| compound | case | theory | remark | result |
|---|---|---|---|---|
| Mo(C2H5)F* → MoF* + C2H5* on Mo(110) | - | harmonic transition-state theory on RPBE//rev-vdW-DF2 | - | log10 k_fwd (s⁻¹) at 200 °C 6.8; log10 k_fwd (s⁻¹) at 300 °C 7.9; log10 k_fwd (s⁻¹) at 400 °C 8.6; base-10 logarithm of the per-site reverse rate constant in s⁻¹ at 300 °C and unit coverages 7.4 |
| clean (110) surface of tungsten | (cyclopentadienyl)tris(dimethylamido)hafnium adsorbed on a full inhibitor layer of 3-hexyne (bound by hexyne → C6H9* + ½ H2; 3.4 per nm²), cell footprint 1.48 nm² | transition-state theory on rev-vdW-DF2//r²SCAN+rVV10 | not checked against measurements; with estimated vibrations | log10 k_des (k_des in s⁻¹) for desorption of the intact molecule at 150 °C 12.0 |
| gas-phase dissociation VO(OMe)3⁻ → V(OMe)3 + O⁻ | - | ωB97M-V//ωB97X-D3(BJ) | not checked against measurements | dissociation energy (T = 0 K) 5.95 eV |
| gas-phase dissociative electron attachment e⁻ + GeEtCl3 → GeCl3⁻ + C2H5 | - | r²SCAN-D4//ωB97X-D3(BJ) | not checked against measurements | thermodynamic threshold (T = 0 K) -0.78 eV |